First-principles data

At the DFT (r2SCAN) level, V₁₂AuGa₃ (Pmmm) shows a field gradient Vzz (Au) of 4.56 ×10²¹ V/m², a field gradient's asymmetry (Au) of 0.85, a quadrupole coupling size (Au) of 60.4 MHz and a highest NQR line (Au) of 33.6 MHz.
According to r2SCAN+rVV10, POF (P2₁) has a rms displacement along one axis at 0 K (P) of 0.058 Å, a rms displacement along one axis at 0 K (O) of 0.070 Å and a rms displacement along one axis at 0 K (F) of 0.080 Å.